Calculated properties

Task: estimate the HSE06 result for AuCoS₂ (R3̄m).
Answer: calculated direct band gap 2.724 eV

Task: estimate the revM11 result for C10H6F6N2O2 (P-1).
Answer: calculated direct band gap 9.357 eV

Task: estimate the HSE06 result for ZnSiO3 (Cmcm).
Answer: calculated direct band gap 5.162 eV and median optical transition energy 13.88 eV

Q: What does LC-ωPBE give for NaAgI₆ (P1̄) ((001) plane strained biaxially by -0.75%) (remark: doubtful: it relaxed to a cell whose proportions differ from the given one's by over 8%)?
A: The calculated direct band gap is 5.461 eV, the energy relative to the unstrained structure is 0.203 meV atom⁻¹ and the mean in-plane stress σ_∥ (positive = tensile) is -0.098 GPa.

Q: What does HSE06+D3(BJ) give for HfZr2PtS8 (P2/m)?
A: The calculated direct band gap is 1.935 eV.

Task: estimate the r²SCAN result for NaScTe₂ (R3̄m).
Answer: calculated direct band gap 1.558 eV

Q: What does mBEEF give for Sc₂ZnSnN₄ (Pm)?
A: The calculated direct band gap is 1.251 eV.

Q: What does HSE06 give for CuAu-ordered CuInS₂ ([110] axis strained uniaxially by +0.5%)?
A: The calculated direct band gap is 1.239 eV, the median optical transition energy is 6.450 eV, the energy relative to the unstrained structure is 0.082 meV atom⁻¹ and the axial stress under uniaxial loading (tensile positive) is 0.229 GPa.
In experiments on unstrained CuInS2 (tetragonal, I-42d), the band gap is 1.5 eV (direct).

Task: estimate the evGW0@r2SCAN result for MgCd₂Cl₆ (C2/m) (using the MgZn₂Cl₆ cell parameters).
Answer: calculated direct band gap 6.683 eV

Task: estimate the HSE06 result for SnPtS4 (P2/m).
Answer: calculated direct band gap 2.194 eV and direction-averaged hole mass m_h (harmonic mean) 0.690 m_0

Task: estimate the r2SCAN50 result for TeS₂ (P2₁2₁2₁).
Answer: calculated direct band gap 3.852 eV

Task: estimate the HSE06 result for YSc₂GaN₄ (Cm) (using the YSc₂InN₄ cell parameters).
Answer: calculated direct band gap 2.487 eV

Task: estimate the HSE06 result for KCdInCl₆ (P312).
Answer: calculated direct band gap 5.097 eV

Q: What does rVV10 give for C8H18N2S4 (C2/m)?
A: The calculated direct band gap is 1.939 eV.

Task: estimate the GW (G₀W₀@r2SCAN) result for ramsdellite TiO₂ (Pnma) ((100) plane strained biaxially by +2%).
Answer: calculated direct band gap 4.138 eV
In the lab, unstrained TiO2 (anatase, I41/amd) shows a smallest direct gap of 3.5 eV.

Task: estimate the HSEsol result for Cs₃MoO₃F₃ (R3).
Answer: calculated direct band gap 5.621 eV